formula, space group, system, functional, remark, result
RuSi, Pm-3m, "dissolved Nb, rich limits set by the pure elements or spontaneous vacancies, ignoring other compounds", optB86b-vdW on r²SCAN geometries, the same calculation in r2SCAN missed its lab check; may not be converged with the cell's size; this route is in doubt, "Q (V_Ru mechanism, equilibrium, Ru-rich, from the most stable site) 4.81 eV; Q (V_Si mechanism, equilibrium, Ru-rich, from the most stable site) 3.50 eV; Q (V_Ru mechanism, equilibrium, Si-rich, from the most stable site) 3.94 eV; Q (V_Si mechanism, equilibrium, Si-rich, from the most stable site) 5.04 eV"
RuTi, Pm-3m, "dissolved La, rich limits set by the pure elements or spontaneous vacancies, ignoring other compounds", PBEsol on r²SCAN geometries, the same calculation in r2SCAN missed its lab check; may not be converged with the cell's size; this route is in doubt, "Q (V_Ru mechanism, equilibrium, Ru-rich, from the most stable site) 9.22 eV; Q (V_Ru mechanism, equilibrium, Ti-rich, from the most stable site) 4.70 eV"
Ru2Al3, I4/mmm, "dissolved Ti, rich limits set by the pure elements or spontaneous vacancies, ignoring other compounds", r²SCAN, this method missed its lab check; this route is in doubt, "Q (V_Ru mechanism, equilibrium, Ru-rich, from the most stable site) 8.50 eV; Q (V_Al mechanism, equilibrium, Ru-rich, from the most stable site) 3.06 eV; Q (V_Ru mechanism, equilibrium, Al-rich, from the most stable site) 3.83 eV; Q (V_Al mechanism, equilibrium, Al-rich, from the most stable site) 4.78 eV"